Compound	Method	Remark	Result
RuCp(CO) adsorbed on Ru(10-15)	RPBE//rev-vdW-DF2	the same calculation in rev-vdW-DF2 missed its lab check	formation energy (against Ru(s), CH4(g), H2O(g) and H2(g)) 6.35 eV
Al(CH3CH(CH2)CH3)Cl fragment adsorbed on the (110) surface of RhAl terminated by both aluminum and rhodium	r2SCAN+rVV10//rev-vdW-DF2	the same calculation in rev-vdW-DF2 missed its lab check	formation energy (against Al(s), CH4(g), HCl(g) and H2(g)) -0.23 eV